DFT results

amorphous phase of InGaZnO4 (270 K/ps quench), O atom (bonded to 2 Ga and 1 Zn; 3.41 Å from the defect) at an O vacancy with one H 3.5 Å away (charge -1; as H on metal; the missing O was bonded to 1 In and 3 Zn; the metals nearest to the vacant site are In at 1.6 Å, In at 1.8 Å, Zn at 2.0 Å, Zn at 3.6 Å and In at 3.9 Å) by r2SCAN (remark: not checked against measurements; a learned potential made the glass; metals trap two of the electrons, and in HSE06 such forms are almost never as stable as charge +1; includes a lasting rearrangement of the glass; without the cell's charged background, about 0.2 eV higher per unit of positive charge; with the core hole its sign may differ) => O 1s binding energy shift in the initial-state approximation, relative to the O mean in the pristine film -0.40 eV, O 1s binding energy shift in the initial-state approximation, relative to the same atom without the defect -0.02 eV